Computed values

| Compound | Case | Method | Remark | Anisotropic component (A∥ − A_iso)/2 of the ⁹¹Zr hyperfine tensor [MHz] |
|---|---|---|---|---|
| monoclinic O2Zr | oxygen divacancy, charge +1, spin 1/2, on the O site with 4 Zr at a mean 2.21 Å and the O site with 3 Zr at a mean 2.09 Å, about C1 symmetry, nucleus: Zr with 5 O at 2.03 to 2.23 Å, 3.47 Å from the atom with the most spin | DD-PBE0 on HSE06 geometries | hardly checked against measurements for such a metal; the orbital term is left out, and may be large; the isotropic part lacks core polarization | -10.6 |